{"formula": "indium gallium aluminum arsenide InGa₂AlAs₄", "sg": "No. 25", "case": "+1.6% biaxial strain in the (001) plane", "xc": "DFT-HSE06", "remark": "without LO-TO splitting", "highest phonon wavenumber at q = 0 (without LO–TO splitting) [cm⁻¹]": 365}